M'-LuTaO4 (P2/c), In substituting for Lu, 1 in 4; r2SCAN; a-axis lattice constant 4.979 Å; lattice parameter b 5.740 Å; c 5.216 Å; average distance from the dopant site to its 8 nearest neighbors 2.430 Å; change in cell volume per atom 3.759 %
TiSn₃S₈ (P2/m), nanosheet, 1-layer slab; r2SCAN; EA 5.9 eV
MgVO₃ (Cmcm), Ga_Mg defect, sublattice concentration 1/6; LDA (remark: doubtful: the moment doesn't fit the electron count, so bands are partly filled on this k-mesh); computed largest E_g near the Fermi energy 2.564 eV; computed electronic gap between occupied and empty levels 0.000 eV
Ni₂SnSb(112̄0) surface (P6̄m2), 7.8 Å slab; LDA (remark: doubtful: it includes the strain energy of another functional's geometry); surface energy σ 1.5 J m⁻²